Computed values

LDA on r²SCAN+rVV10 geometries run on free-standing (101) slab of polar orthorhombic (Pca21) Hf0.5Zr0.5O2 with 8 cation layers, polarization along c, Hf and Zr on alternating planes, (1×2) surface cell of 74 Å² with 1 OH⁻ bound to the positive side and 1 H⁺ to the negative side (remark: not checked against measurements; includes the effect of the field from its faces' net charge; the bare film is only metastable) finished: energy change from the bare film (per pair of charges put on the faces, taking up H2O, negative if favorable) = -3.449 eV
r²SCAN on r²SCAN+rVV10 geometries run on free-standing (011) slab of polar orthorhombic (Pca21) ZrO2 with 8 cation layers, polarization along c, per 38 Å² cell: 1 H2O on each side, 1 H⁺ removed from the positive side and added to the negative side (remark: not checked against measurements; the bare film is only metastable) finished: energy change from the bare film (per cell, taking up H2O, negative if favorable) = -4.187 eV
r²SCAN+rVV10 run on a free-standing (011) film of 8 cation layers cut from polar orthorhombic (Pca21) HfO2, polar axis c, with 1 × (O replaced by NH) on each face per 37 Å² cell (remark: not checked against measurements; includes the effect of the field from its faces' net charge; the bare film is only metastable; it may have no barrier to the lower form; only metastable) finished: energy change from the bare film (per O replaced by NH, taking up NH3 and giving off H2O, negative if favorable) = 1.051 eV